Calculated properties

NiPdTe in Pnma / r2SCAN+rVV10 / E_form: -0.26 eV/atom
ordered SiTe0.5S0.5 in Pmc21, orthorhombic / r2SCAN / E_form: 0.07 eV/atom
Cd4BaGe2 in Cmmm, orthorhombic / r2SCAN, with independent particles / 193 nm k value of the film: 1.68 / film refractive index at 193 nm: 0.52
IrRuPr2Si2 in P-4m2, tetragonal / r2SCAN / atomic volume: 20.8 A^3/atom
lime (CaO) / r2SCAN / E_form: -3.22 eV/atom [measured: formation enthalpy -635.1 kJ/mol, or -3.291 eV/atom (cubic, 298 K)]
BaMgSbF in P4/nmm / r2SCAN / magnetic moment per atom: 0.00 μB/atom
Sc2BaSi3O10 in P21/m, monoclinic / r2SCAN / E_form: -3.39 eV/atom
GaHfCu2 in P63/mmc, hexagonal, gap: HSE06 / Meep, on r2SCAN / two-pitch best-focus delta of the mask: 8.9 nm / image contrast of the mask's dense lines: 93.5 %
Be3Mn in P4/mmm, tetragonal / r2SCAN / magnetic moment per atom: 0.00 μB/atom
Sn4Na2O9 in P-3c1, trigonal / DD-r2SCANH with spin-orbit coupling / calculated bandgap: 4.64 eV
Sn2Ru in I4/mcm, tetragonal / r2SCAN / E_form: -0.09 eV/atom
CuTaO3 in R-3c / HSE06 / atomic volume: 11.1 A^3/atom
Pt3Ca in Pm-3m, cubic / r2SCAN / frequency shift per unit pressure of the highest Gamma-point phonon: 2.98 cm⁻¹ per GPa / Grüneisen parameter γ of the highest Γ-point mode: 1.81 / min. mode Gruneisen parameter at Γ (wavenumbers over 50 cm⁻¹): 1.81 / hydrostatic bulk modulus: 160 GPa
In5Ba in P6/mmm, hexagonal / isotropic Eliashberg theory in r2SCAN / T_c (isotropic Migdal–Eliashberg): 4.9 K
defect chalcopyrite zinc indium selenide / AMSET without the carriers' screening of phonons (r2SCAN's bands fitted to HSE06's, with spin-orbit coupling) / relative contribution of polar optical phonons to electron scattering in the pure crystal at 600 K: 97 % / AMSET n-type PF_best/PF_worst at 600 K and the optimal doping for the best axis: 1.3 / (S²σ)_max along the best-performing axis (n-type, T = 600 K, AMSET): 4.5 μW/(cm K²) / n-type electrical conductivity from AMSET at a carrier density of 10¹⁹ cm⁻³ and T = 600 K: 141 S/cm / electron mobility at n = 10¹⁹ cm⁻³ and 600 K (AMSET): 88 cm² V⁻¹ s⁻¹
Ga2InSb3 in Cc, monoclinic / r2SCAN's bands fitted to HSE06's (with spin-orbit coupling) / SOC-included HSE06 gap of the input bands: 0.40 eV